Computed values

Crystal; System; Method; Remark; Result
reaction of [TaO(OH)₃(H₂O)₂] with C₅H₉NO₂ in water to give [Ta(C₅H₉NO₂)(OH)₅] and H₂O; ligand, in any protonation state: L-prolinate; ωB97M-V/SMD//B3LYP-D4 with no outer waters; not checked against measurements, and ωB97M-V/SMD's mean absolute error on binding constants is 9.3 log units; "decadic logarithm of Keq at 25 °C 3.4; standard free energy of reaction (ΔG°_r, 25 °C) -19.2 kJ/mol"
the aqueous equilibrium [SiO2(OH)2]²⁻ + C6H6O3 ⇌ [SiO2(C6H5O3)(OH)]²⁻ + H2O; ligand, in any protonation state: maltolate; DLPNO-CCSD(T)/CBS//B3LYP-D4 plus ωB97M-V/SMD solvation with no outer waters; not checked against measurements, and ωB97M-V/SMD's mean absolute error on binding constants is 9.3 log units; decadic logarithm of Keq at 25 °C -1.5